First-principles data

| Formula | Symmetry | System | Theory | Remark | Result |
|---|---|---|---|---|---|
| BaAg | Pnma | - | SOGGA | - | density of states N(E) averaged over approximately EF ± 0.2 eV 0.700 states/eV per atom |
| tetragonal MgZr5Zn4 | #123 | (101) facet, thickness t = 9.7 Å | HSE06 | - | density of states N(E) averaged over approximately EF ± 0.2 eV 0.697 states/eV per atom |
| tetragonal Ir8Pt | #139 | - | r²SCAN+SOC | - | density of states N(E) averaged over approximately EF ± 0.2 eV 0.976 states/eV per atom |
| orthorhombic Co4PtNi | #25 | - | r²SCAN | - | density of states N(E) averaged over approximately EF ± 0.2 eV 0.867 states/eV per atom; DOS spin polarization near EF -68.37 %; highest spin magnetic moment among all atomic sites 2.056 μ_B |
| alpha′-Ag3In | - | (311) facet, thickness t = 3.7 Å | r²SCAN | doubtful | density of states N(E) averaged over approximately EF ± 0.2 eV 0.468 states/eV per atom |
| hexagonal Mg3Y3AuCu2 | #189 | (10-10) facet, thickness t = 19.2 Å | r²SCAN+SOC | - | density of states N(E) averaged over approximately EF ± 0.2 eV 0.859 states/eV per atom |
| CaPtAl2 | - | (11-20)-cut slab, slab thickness of about 9 Å, indexed in the ordered cell, Al atoms nearest the surface replaced with Mg | r²SCAN | - | density of states N(E) averaged over approximately EF ± 0.2 eV 0.532 states/eV per atom |
| tetragonal AgIn5Sb | #107 | (100) facet, thickness t = 8.2 Å | HSE12s | doubtful: the cells may differ in a second way, such as a distortion that only some of them made, so their differences needn't come from the stated change | density of states N(E) averaged over approximately EF ± 0.2 eV 0.428 states/eV per atom |
| trigonal BaMgAu2Zn2 | #164 | - | r²SCAN | - | density of states N(E) averaged over approximately EF ± 0.2 eV 0.501 states/eV per atom |
| CaNbO3 | R3c | (11-20) surface, 11.1 Å film | HSE06 | - | density of states N(E) averaged over approximately EF ± 0.2 eV 0.184 states/eV per atom |
| Ni2AgCuAl6 | P3m1 | (11-20) surface, 6.2 Å film | PBEsol | doubtful | density of states N(E) averaged over approximately EF ± 0.2 eV 0.397 states/eV per atom |
| cubic AmP | #225 | (001) facet, thickness t = 11.2 Å | LDA | - | density of states N(E) averaged over approximately EF ± 0.2 eV 1.574 states/eV per atom; DOS spin polarization near EF 98.75 %; highest spin magnetic moment among all atomic sites 5.775 μ_B |
| PtPS | P213 | (001) surface, 8.7 Å film | LDA | - | density of states N(E) averaged over approximately EF ± 0.2 eV 0.342 states/eV per atom |
| monoclinic Sc3AsTe | #11 | - | LDA | - | density of states N(E) averaged over approximately EF ± 0.2 eV 0.884 states/eV per atom |
| rhombohedral IrRh2Pt | #166 | (11-20) facet, thickness t = 8.1 Å | r²SCAN+SOC | - | density of states N(E) averaged over approximately EF ± 0.2 eV 1.442 states/eV per atom |
| monoclinic V9Mo | #12 | (110) facet, thickness t = 8.0 Å | r²SCAN | - | density of states N(E) averaged over approximately EF ± 0.2 eV 1.379 states/eV per atom |
| tetragonal TiIrAl2 | #119 | (100) facet, thickness t = 11.7 Å | MS-B86bl | - | density of states N(E) averaged over approximately EF ± 0.2 eV 0.510 states/eV per atom |
| Nb2Ru | P-3m1 | (10-10) surface, 3.9 Å film | LDA | - | density of states N(E) averaged over approximately EF ± 0.2 eV 1.351 states/eV per atom |
| tetragonal V4WIr5 | #123 | (110) facet, thickness t = 5.8 Å | PBEsol | - | density of states N(E) averaged over approximately EF ± 0.2 eV 1.134 states/eV per atom |
| rhombohedral Hf2ZnN | #166 | (11-20) facet, thickness t = 9.6 Å | PBEsol | - | density of states N(E) averaged over approximately EF ± 0.2 eV 0.497 states/eV per atom |
| orthorhombic YNiIn2 | #63 | (001) facet, thickness t = 7.3 Å | LDA | - | density of states N(E) averaged over approximately EF ± 0.2 eV 0.912 states/eV per atom |
| tetragonal RuNbO4 | #109 | (110) facet, thickness t = 7.2 Å | r²SCAN | - | density of states N(E) averaged over approximately EF ± 0.2 eV 0.291 states/eV per atom; DOS spin polarization near EF -94.89 %; highest spin magnetic moment among all atomic sites 0.754 μ_B |
| tetragonal Zr2TiNi | #99 | - | r²SCAN | - | density of states N(E) averaged over approximately EF ± 0.2 eV 1.075 states/eV per atom; Fermi velocity averaged over the Fermi surface 2.417 10⁵ m/s |
| tetragonal Cr2B | #140 | (101) facet, thickness t = 8.1 Å | r²SCAN | - | density of states N(E) averaged over approximately EF ± 0.2 eV 0.884 states/eV per atom |
| orthorhombic SrY3In2 | #26 | (110) facet, thickness t = 9.3 Å | BLYP | - | density of states N(E) averaged over approximately EF ± 0.2 eV 1.035 states/eV per atom |
| CoPd | - | (10-10)-cut slab, parent-cubic {211} orientation, thickness of about 9 Å, with replacement of the outermost palladium by platinum | r²SCAN | - | density of states N(E) averaged over approximately EF ± 0.2 eV 1.035 states/eV per atom; DOS spin polarization near EF -61.02 %; highest spin magnetic moment among all atomic sites 2.088 μ_B |
| tetragonal Pt4AgZn5 | #123 | (101) facet, thickness t = 8.4 Å | LDA | - | density of states N(E) averaged over approximately EF ± 0.2 eV 0.316 states/eV per atom |
| tetragonal LaNiGeN | #129 | - | EV93 | - | density of states N(E) averaged over approximately EF ± 0.2 eV 0.509 states/eV per atom |
| monoclinic La3FeAu | #12 | - | HSE06 | - | density of states N(E) averaged over approximately EF ± 0.2 eV 0.715 states/eV per atom; DOS spin polarization near EF -7.11 %; highest spin magnetic moment among all atomic sites 2.821 μ_B |
| TiCoNi4Al4 | Cm | - | r²SCAN | - | density of states N(E) averaged over approximately EF ± 0.2 eV 0.456 states/eV per atom |
| rhombohedral Ru2CoNi2Al3 | #160 | (11-20) facet, thickness t = 8.2 Å | HSE06 | - | density of states N(E) averaged over approximately EF ± 0.2 eV 0.248 states/eV per atom; DOS spin polarization near EF 38.95 %; highest spin magnetic moment among all atomic sites 2.379 μ_B |
| NbCrGaC | P63mc | (11-20) surface, 7.5 Å film | HSE06 | - | density of states N(E) averaged over approximately EF ± 0.2 eV 0.257 states/eV per atom; DOS spin polarization near EF 32.99 %; highest spin magnetic moment among all atomic sites 2.475 μ_B |